DFT results

r2SCAN+SOC run on SrAgAlGa5 (P4mm) finished: ΔH_f = -0.3 eV atom⁻¹
DFT (PBEsol) run on monoclinic Cu4GeS8TiZn2 (Pm) finished: ΔH_f = -0.6 eV atom⁻¹
SG4 run on monoclinic intermetallic Pd3AuZn (C2/c) (remark: doubtful: it includes the strain energy of another functional's geometry) finished: ΔH_f = -0.3 eV atom⁻¹
HSE06 hybrid DFT run on Hf3Ir2CuAl3 (P-62m) (remark: doubtful: it includes the strain energy of another functional's geometry) finished: ΔH_f = -0.9 eV atom⁻¹
r2SCAN+rVV10 run on Hf2VSnSe8 (P2/m), sheet, 1 layer (remark: not the ground state; doubtful: it includes the strain energy of another functional's geometry) finished: ΔH_f = -1.0 eV atom⁻¹
HSE06 hybrid DFT run on orthorhombic intermetallic Co2InSn2Pb (Cmmm) (remark: doubtful: it includes the strain energy of another functional's geometry) finished: ΔH_f = 0.3 eV atom⁻¹
r2SCAN meta-GGA run on monoclinic P3SbTi (Pm) finished: ΔH_f = -0.2 eV atom⁻¹
WC run on monoclinic rubidium selenide (Rb2Se5) (C2/m) finished: ΔH_f = -0.7 eV atom⁻¹